{"formula": "Hf₂SnS₆", "sg": "P3̄m1, no. 164", "xc": "rVV10", "volume per atom [Å3/atom]": 23.0}
{"formula": "HfV₂WO₁₀", "sg": "P4, no. 75", "xc": "GGA-PBEsol", "volume per atom [Å3/atom]": 13.4}
{"formula": "BaPdGe₃", "sg": "I4mm, no. 107", "xc": "r2SCAN meta-GGA", "volume per atom [Å3/atom]": 21.8}
{"formula": "BaCaMg", "sg": "I4mm, no. 107", "case": "under biaxial strain of -1% in the (110) plane", "xc": "HSE06 hybrid DFT", "volume per atom [Å3/atom]": 42.3}